DFT results

compound & symmetry & case & method & result \\
\hline
AlPS$_{2}$SeTe & #1 & superlattice with 1/1 periodicity & mTASK & electron effective mass 0.79 m_e \\
CaCu$_{2}$Sn$_{2}$ & #12 & uniaxial strain ε = -1.5% along [001] & OFR2 & density of states within about 0.2 eV of the Fermi level 0.377 states/eV per atom; energy relative to the unstrained cell 1.391 meV/atom; uniaxial stress, positive in tension -1.408 GPa \\
Ag$_{4}$GaInMg$_{2}$ & #123 & - & PET-OMat-S (machine-learned potential) & formation energy -0.2 eV/atom \\
CSi$_{7}$ & #25 & uniaxial strain ε = -1.6% along [100] & r²SCAN & volume 17 Å³/atom \\